At the transition-state theory on ωB97M-V//r2SCAN+rVV10 level, the reaction O-H* + O-WF5* → (O)2WF4* + HF (later ligand exchange; following O-H* + WF6 → O-WF5* + HF; the grafted W is bonded to one O of the surface) on α-cristobalite SiO2(101) with 4.9 single silanols per nm² (1.63 nm² cell) (remark: r2SCAN+rVV10 missed its lab check on barriers) shows a log10[k(100 °C)/s⁻¹] of -5.4, a log10[k(200 °C)/s⁻¹] of -1.8, a log10[k(300 °C)/s⁻¹] of 0.5 and a log10[k(400 °C)/s⁻¹] of 2.1.